Calculated properties

trigonal Si6GeSn5 (P3m1, No. 156) by PET-OMat-S+D3(BJ) (machine-learned potential) => bulk modulus B 47 GPa